DFT results

| compound | space group | measured | theory | remark | result |
|---|---|---|---|---|---|
| cubic Ag | Fm-3m | shear modulus 29 GPa (polycrystal, cast block, average over directions, torsion), Young's modulus 76 GPa (fcc), C11 120 GPa (fcc, single crystal, 298 K), C12 90 GPa (fcc, single crystal), C44 46 GPa (fcc, single crystal) | SevenNet-0 (machine-learned potential) | - | arithmetic mean of the Voigt and Reuss shear moduli 15.75 GPa; VRH Young's modulus 44.68 GPa; stiffness matrix element C11 104.2 GPa; stiffness matrix element C12 84.43 GPa; stiffness matrix element C44 21.50 GPa |
| MoCo8Ni | P3m1 | - | PET-OMat-S (machine-learned potential) | - | arithmetic mean of the Voigt and Reuss shear moduli 81.44 GPa; VRH Young's modulus 213.6 GPa; stiffness matrix element C11 299.8 GPa; stiffness matrix element C12 167.3 GPa; stiffness matrix element C13 104.0 GPa; stiffness matrix element C33 348.2 GPa |
| HgScF4 | R-3m | - | SevenNet-0 (machine-learned potential) | - | arithmetic mean of the Voigt and Reuss shear moduli 11.39 GPa; VRH Young's modulus 32.46 GPa; stiffness matrix element C11 91.91 GPa; stiffness matrix element C12 78.16 GPa; stiffness matrix element C13 53.93 GPa; stiffness matrix element C33 97.54 GPa |
| rock-salt LuN | - | - | PET-OMAD-S (machine-learned potential) | - | arithmetic mean of the Voigt and Reuss shear moduli 141.8 GPa; VRH Young's modulus 325.8 GPa; stiffness matrix element C11 332.6 GPa; stiffness matrix element C12 65.35 GPa; stiffness matrix element C44 147.6 GPa; polycrystalline Poisson's ratio ν (Hill average) 0.148 |
| InBPSb | Pmm2 | - | PET-MAD-S 1.6 (machine-learned potential) | doubtful: the cell is unstable against strain in DFT | arithmetic mean of the Voigt and Reuss shear moduli 25.07 GPa; VRH Young's modulus 66.73 GPa; polycrystalline Poisson's ratio ν (Hill average) 0.331; longitudinal acoustic velocity (polycrystalline average) 4.276 km/s; aggregate shear-wave velocity VS 2.149 km/s; elastic Debye temperature θD 258.9 K |
| tetragonal ordered AlAs0.5P0.5 | P-4m2 | - | DFT (PBE) | - | arithmetic mean of the Voigt and Reuss shear moduli 43.68 GPa; VRH Young's modulus 109.7 GPa; stiffness matrix element C11 141.7 GPa; stiffness matrix element C12 28.01 GPa; stiffness matrix element C13 54.64 GPa |
| LuNiFeO4 | R3m | - | PET-OMat-S (machine-learned potential) | - | arithmetic mean of the Voigt and Reuss shear moduli 53.78 GPa; VRH Young's modulus 144.2 GPa; stiffness matrix element C11 223.5 GPa; stiffness matrix element C12 138.6 GPa; stiffness matrix element C13 108.1 GPa; stiffness matrix element C33 207.2 GPa |
| BiSbSeTe2 | R3m | - | PBE+D3(BJ) | - | arithmetic mean of the Voigt and Reuss shear moduli 24.56 GPa; VRH Young's modulus 60.90 GPa; stiffness matrix element C11 82.84 GPa; stiffness matrix element C12 20.02 GPa; stiffness matrix element C13 26.37 GPa; stiffness matrix element C33 48.27 GPa |